DFT results

1T-PtSe2 (monolayer, free-standing), defect: H adatom / hybrid DFT (HSE06) (remark: such sites, shapes and spins missed their lab check) / height of the H atom above the outermost atomic plane (q = 0) 1.15 Å / Bader charge of H for the defect in charge state 0 -0.08 e / total magnetic moment (spin only) in charge state -1 0.0 μ_B / distance from H to the nearest Se atom, charge state q = -1 1.51 Å / height of the H atom above the outermost atomic plane (q = -1) 1.06 Å / Bader charge of H for the defect in charge state -1 -0.12 e
1T-SnS2 (monolayer, free-standing), defect: H adatom / hybrid DFT (HSE06) (remark: such sites, shapes and spins missed their lab check) / height of the H atom above the outermost atomic plane (q = 0) 0.90 Å / Bader charge of H for the defect in charge state 0 0.05 e / total magnetic moment (spin only) in charge state -1 0.0 μ_B / distance from H to the nearest S atom, charge state q = -1 1.37 Å / height of the H atom above the outermost atomic plane (q = -1) 0.74 Å / Bader charge of H for the defect in charge state -1 0.02 e
vacancy on the W sublattice paired with a neighbouring H adatom in free-standing monolayer 2H-WSe2 / hybrid DFT (HSE06) (remark: such sites, shapes and spins missed their lab check) / height of the H atom above the outermost atomic plane (q = -2) 1.11 Å / Bader charge of H for the defect in charge state -2 -0.13 e
adatom of H on free-standing puckered monolayer GeS / hybrid DFT (HSE06) (remark: such sites, shapes and spins missed their lab check) / height of the H atom above the outermost atomic plane (q = 0) 0.57 Å / Bader charge of H for the defect in charge state 0 -0.30 e / total magnetic moment (spin only) in charge state -1 0.0 μ_B / distance from H to the nearest Ge atom, charge state q = -1 1.79 Å / height of the H atom above the outermost atomic plane (q = -1) 0.35 Å / Bader charge of H for the defect in charge state -1 -0.41 e
1T-PtS2 (monolayer, free-standing), defect: H adatom / hybrid DFT (HSE06) (remark: such sites, shapes and spins missed their lab check) / height of the H atom above the outermost atomic plane (q = 0) 1.10 Å / Bader charge of H for the defect in charge state 0 0.02 e / total magnetic moment (spin only) in charge state -1 0.0 μ_B / distance from H to the nearest S atom, charge state q = -1 1.57 Å / Bader charge of H for the defect in charge state -1 0.16 e
an adatom of H on free-standing monolayer WS2 (2H) under 2% biaxial compression / hybrid DFT (HSE06) (remark: such sites, shapes and spins missed their lab check) / height of the H atom above the outermost atomic plane (q = 0) 1.10 Å / Bader charge of H for the defect in charge state 0 0.02 e / total magnetic moment (spin only) in charge state -1 0.0 μ_B / distance from H to the nearest S atom, charge state q = -1 1.43 Å / height of the H atom above the outermost atomic plane (q = -1) 1.14 Å / Bader charge of H for the defect in charge state -1 -0.07 e
H adatom on free-standing monolayer 2H-MoSe2 / hybrid DFT (HSE06) (remark: the same atoms are lower as another defect; such sites, shapes and spins missed their lab check) / height of the H atom above the outermost atomic plane (q = 0) 1.16 Å / Bader charge of H for the defect in charge state 0 -0.07 e / total magnetic moment (spin only) in charge state -1 0.0 μ_B / distance from H to the nearest Se atom, charge state q = -1 1.58 Å / height of the H atom above the outermost atomic plane (q = -1) 1.17 Å / Bader charge of H for the defect in charge state -1 -0.16 e
an adatom of H on the S face on free-standing monolayer MoSSe (Janus 2H) / hybrid DFT (HSE06) (remark: such sites, shapes and spins missed their lab check) / height of the H atom above the outermost atomic plane (q = 0) 1.13 Å / Bader charge of H for the defect in charge state 0 0.03 e / total magnetic moment (spin only) in charge state -1 0.0 μ_B / distance from H to the nearest S atom, charge state q = -1 1.40 Å / height of the H atom above the outermost atomic plane (q = -1) 1.11 Å / Bader charge of H for the defect in charge state -1 -0.04 e